Simulation summary

* FeNiSb6 (space group Pn-3): r2SCAN meta-GGA E_form -0.08 eV/atom
* KTl2AlF6 (space group Fm-3m, cubic): the Bethe-Salpeter equation (on r2SCAN's bands) S_1 exciton binding energy (BSE) 0.794 eV, energy offset ΔE of the lowest optically bright exciton from the lowest singlet state 0.000 meV, splitting between the lowest singlet and the first non-dark singlet 0.000 meV, total oscillator strength of the first bright excitonic transition 11.73 per nm³, first bright exciton's oscillator strength in its most strongly absorbed polarisation 11.7 per nm³, singlet–triplet energy gap ΔE_ST 829.9 meV
* AgSi2AsP2 (space group Cc, monoclinic): r2SCAN meta-GGA mass per unit volume 4.13 g/cm³, cohesive energy 3.73 eV/atom
* CsInSb4 (space group I-4m2, tetragonal): r2SCAN meta-GGA E_form -0.25 eV/atom
* Sc5Co2 (space group C2/c, monoclinic): r2SCAN meta-GGA net magnetic moment μ 0.00 μ_B/atom
* RbCu3Sc2Te5 (space group Cmcm): HSE06 hybrid DFT computed energy band gap 1.07 eV
* Zr2OsPtSb2 (space group I-42d), (110) surface: r2SCAN meta-GGA surface energy σ 1.70 J/m^2
* Li5Ni4GaTi2O12 (space group C2, monoclinic), (111)-oriented surface: r2SCAN meta-GGA (remark: may be polar) surface energy σ 1.34 J/m^2
* MgZnO2 (space group P3m1), temperature: 300: r2SCAN meta-GGA phonon thermal conductivity κ_ph in the direction where it is highest, from the Boltzmann equation with r2SCAN at 300 K 49.94 W m-1 K-1, average lattice thermal conductivity κ_L at 300 K without isotope scattering (Boltzmann transport equation, r2SCAN) 48.93 W m-1 K-1, four-phonon scattering rate of heat-carrying phonons normalized to their total rate at 300 K (Boltzmann equation, r2SCAN functional) 6.7 %, thermal-conductivity-weighted median phonon mean free path at 300 K from r2SCAN BTE calculations 75.7 nm, a-axis lattice thermal conductivity at 300 K (r2SCAN, phonon BTE) 49.94 W m-1 K-1, r2SCAN lattice thermal conductivity κ_L in the b direction at 300 K from the phonon Boltzmann equation 49.94 W m-1 K-1
* Ni3PdO8 (space group R-3m, rhombohedral): HSE06 hybrid DFT computed smallest direct band-gap energy E_g,dir 2.74 eV
* HgGa2SiAs4 (space group I-42m, tetragonal), (101)-oriented surface: r2SCAN meta-GGA surface energy σ 0.71 J/m^2
* CaAl2Si2 (space group P-3m1, trigonal): Meep, on r2SCAN dense-line contrast of the mask 92.4 %, mask's best-focus shift between two pitches 16.6 nm
* Cs4Sn2Br3Cl9 (space group Amm2, orthorhombic): Boltzmann equation in r2SCAN fractional contribution of intermode tunnelling to κ_ph at T = 300 K from the phonon Boltzmann equation in r2SCAN 28.02 %, ratio of κ_L in the most conductive direction to that in the least conductive at 300 K (Boltzmann transport, r²SCAN) 1.11, average relative linewidth ⟨Γ/ω⟩ at 300 K from the r2SCAN phonon Boltzmann equation 7.10 %, mean phonon thermal conductivity at 300 K calculated with the r2SCAN functional 0.37 W m-1 K-1
* Cu5Ga2Al3O10 (space group R-3m, rhombohedral): r2SCAN meta-GGA mass per unit volume 5.63 g/cm³, energy relative to competing phases 11 meV per atom, cohesive energy 5.17 eV/atom
* ordered Ge0.75Si0.25O2 (space group C2/m, monoclinic): r2SCAN meta-GGA net magnetic moment μ 0.00 μ_B/atom
* ReMn2B (space group Cmcm, orthorhombic): r2SCAN, with independent particles extinction coefficient k of the film at 193 nm 2.49, n_film(193 nm) 1.56, absorber thickness for OD = 3 at λ = 193 nm 43 nm
* ZrPtSi (space group F-43m, cubic): r2SCAN meta-GGA bulk elastic modulus 166 GPa
* CsAlS2 (space group C2/c): r2SCAN meta-GGA mass per unit volume 3.28 g/cm³, energy relative to competing phases 15 meV per atom, cohesive energy 4.09 eV/atom
* Au3InO6 (space group R-3m, rhombohedral): r2SCAN meta-GGA net magnetic moment μ 0.00 μ_B/atom
* TeS2 (space group P-3m1), (0001) surface: r2SCAN+rVV10 ionisation energy 6.14 eV
* hafnium dioxide (space group Pbcn, orthorhombic): r2SCAN meta-GGA bulk elastic modulus 191 GPa [measured: HfO2 (PbCl2 type, Pnma): bulk modulus 340 GPa]
* zinc tin nitride (space group P-4m2, tetragonal): HSE06 hybrid DFT volume per atom 13.4 Å³/atom
* TaAu2 (space group P6/mmm, hexagonal): r2SCAN+rVV10 a-axis plasma frequency 3.27 eV, ω_p,b 3.27 eV, c-axis plasma frequency 7.40 eV, plasma frequency maximized over polarization directions 7.40 eV
* CoWN2 (space group P6_3/mmc, hexagonal): r2SCAN meta-GGA E_form -0.35 eV/atom